DFT results

crystal; case; method; remark; D(E) averaged from about 0.2 eV below to about 0.2 eV above EF [states/eV per atom]
YZrZn2; slab cut parallel to the (110) plane, approximately 7 Å thick, indexed in the ordered unit cell, with La on the outermost Y sites; HSEsol; -; 0.723
RhPd4Ni4; slab cut parallel to the (100) plane, ca. 8 Å thick, in the ordered crystal's own setting; DFT-PBEsol; doubtful: the average over energy may be far from the value at the Fermi level itself, and can even change the other way; 1.419